Simulation summary

| Crystal | Symmetry | Case | Method | Remark | Result |
|---|---|---|---|---|---|
| wurtzite AlN with Ca on 33.3% of the cation sites and Ta on 16.7% of the cation sites | - | stress-free, one quasi-random Al24Ca16Ta8N48 cell, single domain | DFT-LDA | not checked against measurements | piezoelectric constant e31 -0.42 C/m²; piezoelectric constant e15 -0.26 C/m²; piezoelectric constant e31,f of a clamped film -3.20 C/m² |
| Si (silicon) | - | substitutional Ga atom next to an interstitial Fe atom, charge 0, spin 3/2, about C3v symmetry, nucleus: Si with 4 Si at 2.34 to 2.36 Å, 4.79 Å from the atom with the most spin, mean of 3 alike | r²SCAN on HSE06 geometries | the isotropic part lacks core polarization | isotropic ²⁹Si hyperfine coupling a 2.96 MHz; axial ²⁹Si hyperfine coupling b (A∥ = a + 2b) -0.42 MHz |
| 4H-SiC | P63mc | As on Si's site next to interstitial O, 4H polytype, charge 0, spin 1/2, on the quasi-cubic site of Si, about C1 symmetry, nucleus: Si with 4 C at 1.88 to 1.89 Å, 2.73 Å from the atom with the most spin | r²SCAN on HSE06 geometries | this charge is never the stable one; probably depends on the cell's size | net spin on the atom (in its Voronoi cell) 0.055 electrons |
| Ca-Hf co-doped wurtzite AlN with 16.7% Ca and 16.7% Hf on the cation sites | - | (0001) film at -1% biaxial strain, one quasi-random Al32Ca8Hf8N48 cell, single domain | DFT (r2SCAN) | not checked against measurements | piezoelectric constant e33 1.42 C/m²; piezoelectric constant e31 -0.79 C/m²; piezoelectric constant e15 -0.38 C/m²; piezoelectric constant e31,f of a clamped film -1.47 C/m² |
| o-HfO2 (Pca2₁, polar) with 1.56% of O sites vacant and uncompensated | - | (001) film at -2% biaxial strain, Hf32O63 cell, uniform polarization reversal through the tetragonal structure | HSE06 on r²SCAN+rVV10 geometries | - | theoretical band gap (at the transition state) 2.7 eV |
| the aqueous cleavage of the Si-N bond of Si(NHSiH3)2F-NHSiH3 (a cluster model of silicon nitride) by NH3 | - | 3 further explicit waters, etchant at 1 mol/L, associative path | r²SCAN-D4/SMD//B3LYP-D4 | this method missed its lab check | Gibbs energy of the third intermediate relative to the separated reactants (adduct, 25 °C) 51.5 kJ/mol; Gibbs energy of the fourth transition state relative to the separated reactants (Si-N breaks, 25 °C) 63.3 kJ/mol; Gibbs energy of the product complex relative to the separated reactants (25 °C) -1.3 kJ/mol |
| free-standing (-111) slab of monoclinic (P21/c) ZrO2 with 2 cation layers | - | with 4 H2O taken up on each face per 44 Å² cell | r²SCAN on r²SCAN+rVV10 geometries | not checked against measurements; some molecules are loosely bound and turn easily; sensitive to the arrangement of H | magnitude of the difference between its faces' vacuum levels 0.00 eV |
| CNH* → CN* + H* on Ru(0001) | - | - | rev-vdW-DF2 | this method missed its lab check | activation barrier from the adsorbed reactant 0.88 eV |
| I in place of one Si atom 1.4 Å below the Si-terminated NiSi2(111) surface | - | - | rev-vdW-DF2 | this method missed its lab check on pure metals; metastable, as the impurity lies over 1 eV lower away from the site | substitution energy (I taken from gaseous HI minus ½ H2, Si returned to solid Si) 3.69 eV; segregation energy (from the like site 4.6 Å deep, negative if this site is favored) -0.06 eV |
| quartz (silica) | P3221 | interstitial Li atom, charge 0, spin 1/2, about C1 symmetry, nucleus: Si with 4 O at 1.65 to 1.76 Å, with the most spin | r²SCAN on HSE06 geometries | this charge is never the stable one; its structure isn't quite that of the measured centre | net spin on the atom (in its Voronoi cell) 0.510 electrons |
| BaF2 (barium fluoride) | Fm-3m | cleavage fracture on (111) planes, fluorite-type structure, cut between atomic planes 1.79 Å apart, with F outermost on both sides | DFT (r2SCAN) | - | density of broken bonds 30.1 per nm²; longitudinal elastic stiffness along the plane's normal 96 GPa |
| the reaction CH3* → CH2* + H* on N-terminated ε-TaN(10-11) | - | - | rev-vdW-DF2 | - | C-H distance in the transition state (breaking bond) 1.47 Å; magnitude of the transition state's imaginary frequency (rigid slab) 1105 cm-1; net Bader charge on the adsorbate in the transition state -0.83 e; zero-point correction to the forward barrier -0.10 eV |
| gaseous trimethylbismuth (BiMe3) | - | C atom (bonded to 3 H and Bi; one of 3 alike), isolated molecule | r²SCAN on r²SCAN+rVV10 geometries | - | Bader charge of C (ground state) -0.23 e; Bader charge of C (with the core hole, counting its charge) -1.17 e |
| amorphous InGaZnO4 | - | O atom (bonded to 1 In and 3 Zn; 3.11 Å from the defect) at interstitial H (charge -1; as a hydroxyl; nearest metals Zn at 2.5 Å, Ga at 2.6 Å, Ga at 2.6 Å, Zn at 2.7 Å and In at 3.0 Å) | LAK on r²SCAN geometries | such values missed their lab check; a learned potential made the glass; it may ionize in a larger cell; metals trap two of the electrons, and in HSE06 such forms are almost never as stable as charge +1; includes a lasting rearrangement of the glass | quadrupole coupling C_Q of ¹⁷O 1.12 MHz |
| gas-phase dissociative ionization e⁻ + B(allyl)Me2 → B(allyl)Me + CH3⁺ + 2 e⁻ | - | - | PBE0-D3(BJ)//ωB97X-D3(BJ) | not checked against measurements | thermochemical threshold energy at 0 K 13.40 eV |
| Al2O3 glass | - | reaction Al-O + CH3OH → Al-OCH3 + H-O of one molecule with one Al-O bond, at one 2.08 Å bond picked for a low transition state, with the attacked Al bonded to 5 O, and the leaving O to 3 Al at angles of 88° and 125° to the bond | rev-vdW-DF2 on r²SCAN+rVV10 geometries | barely checked against measurements; a learned potential made the glass; other bonds change too; probably about 0.2 eV too low, to judge by coupled cluster on molecules; the search is unsure in glasses with a metal; next to no barrier is left with zero-point energy; the attacked bond doesn't fully break; a higher saddle may lie on the way | activation barrier (from the molecule's lowest state beside the bond) 0.03 eV |
| SiO/RhSi(011) (MnP-type, Si-terminated, axes b < a < c) | - | - | r²SCAN+rVV10//rev-vdW-DF2 | the same calculation in rev-vdW-DF2 missed its lab check on binding energies | harmonic free energy of adsorption at 10 Pa (200 °C) -2.12 eV; harmonic free energy of adsorption at 10 Pa (300 °C) -1.86 eV; harmonic free energy of adsorption at 10 Pa (400 °C) -1.62 eV |
| solution-phase reaction HF + GeH(OH)3 → H2 + GeF(OH)3 (solvent: water) | - | undissociated molecules at 1 mol/L in pure water, no explicit solvent | r²SCAN-D4/SMD//B3LYP-D4 | checked against only a few measurements; the continuum hydrates HF too weakly | Gibbs energy of reaction at 25 °C -46.0 kJ/mol |
| Mg-doped Σ5 (310)[001] symmetric tilt grain boundary of bcc Mo | - | one solute atom per 0.78 nm² | RPBE | only its sign in r2SCAN was checked against measurements | Rice-Wang change in the work of separation per solute atom (negative if embrittling) (solute at its most stable site on either fracture surface) -1.75 eV |
| the reaction CHCHCH* → C2H2* + CH* on Al/Co-terminated CoAl(110) | - | - | optB88-vdW//rev-vdW-DF2 | the same calculation in rev-vdW-DF2 missed its lab check | activation barrier from the adsorbed reactant 0.45 eV |
| β-Si3N4(0001) with NH2 and NH coverages of 6.0 and 6.0 nm⁻² | - | band of the antisymmetric deformation of CH3 bonded to N (8 modes per cell) at the reacting site after the step N-H* + HfCp(NMe2)3 → N-Hf(C5H5)(NMe2)2* + HNMe2, 1.5 nm² cell | rev-vdW-DF2 | such values missed their lab check in r2SCAN+rVV10; the product may have lower forms | harmonic wavenumber (intensity-weighted mean) 1439 cm-1 |
| an isolated pair of neutral Pd and Ag atoms | - | lowest electronic state found | scalar-relativistic r²SCAN | - | energy of the next electron configuration found above the lowest (2.2 Å apart) 0.46 eV; energy of the next electron configuration found above the lowest (2.4 Å apart) 0.50 eV |
| Ta6Zn7 | R-3m | - | rev-vdW-DF2 | not checked against measurements | formation energy -0.1 eV per atom |
| Mo self-diffusion along the coincidence interface of Mo(110) with Ti(0001) | - | matched at 15:14 surface cells, rotated by 0.4°, Ti strained by 1.4% and -0.6% | RPBE | the same calculation in r2SCAN missed its lab check; an idealized interface; metastable, as the host can rebuild around the defect | formation energy of the Mo vacancy 2.44 eV |